DFT results

Q: What does r2SCAN give for CoNi₅Cu₅ZnH₆ [No. 47]?
A: The bulk modulus is 175 GPa.

Task: estimate the r2SCAN result for Ca₂LaRuO₆ [No. 7].
Answer: formation energy -2.72 eV per atom

Task: estimate the r²SCAN+rVV10 result for Al₂Te₃ [No. 9].
Answer: bulk modulus 31 GPa

Task: estimate the r2SCAN result for Ba₆Sr₄V₆O₂₅ [No. 143].
Answer: shear modulus 30 GPa and Young's modulus 77 GPa

Q: What does r²SCAN+U+rVV10 give for MnC₂O₄·2H₂O [No. 15]?
A: The bulk modulus is 32 GPa.

Q: What does r²SCAN, harmonic give for Ir₃Sn₇ [No. 229]?
A: The lowest optical phonon at Γ (negative if imaginary) by r2SCAN is 58 cm⁻¹, the highest phonon at Γ without the LO shift by r2SCAN is 229 cm⁻¹, the lowest phonon among the waves that double the cell (negative if imaginary) by r2SCAN is 56 cm⁻¹, the most imaginary phonon (negative, or 0 if there is none) by r2SCAN is 0 cm⁻¹, the top of the phonon spectrum by r2SCAN is 229 cm⁻¹ and the mean phonon frequency by r2SCAN is 129 cm⁻¹.

Task: estimate the r²SCAN+rVV10 result for a (101)-oriented surface of ordered Sn₀.₅Ge₀.₅OF₂ [No. 2].
Answer: semilocal electron affinity 6.92 eV and semilocal ionisation energy 9.72 eV

Q: What does r2SCAN give for a (102)-oriented surface of chalcopyrite Ga₀.₅Al₀.₅P?
A: The ionization potential is 5.78 eV.

Q: What does r2SCAN give for RbC₆ [No. 191]?
A: The volume is 13.0 Å³ per atom.

Q: What does r2SCAN give for the (310) surface of Ca4Sb3 [I-43d]?
A: The surface energy is 0.62 J/m².

Q: What does r2SCAN give for a (110)-oriented surface of BiAlO₃ [No. 26]?
A: The ionization potential is 6.97 eV.

Q: What does r2SCAN give for a (202̄1)-oriented surface of hcp Cu [No. 194]?
A: The work function is 4.65 eV.
When Cu (Fm-3m) is measured, the work function is 4.7 eV (photoelectric).

Task: estimate the r2SCAN result for HfPt5Zn2 [I4/mmm].
Answer: density 17.59 g/cm³, energy above competing phases 32 meV/atom, cohesive energy 5.57 eV/atom and states at Fermi level 0.34 per eV per atom

Q: What does r²SCAN+rVV10 give for Be2GaAlAs2Te2 [Pm]?
A: The formation energy is -0.47 eV per atom.

Task: estimate the r2SCAN result for NaHf₃N₄ [No. 166].
Answer: density 10.35 g/cm³, energy above competing phases 26 meV/atom, cohesive energy 6.62 eV/atom and states at Fermi level 0.15 per eV per atom

Task: estimate the r²SCAN+rVV10 result for a (112)-oriented surface of Pd₃Pb₃Bi₄ [No. 87].
Answer: surface energy 0.68 J/m²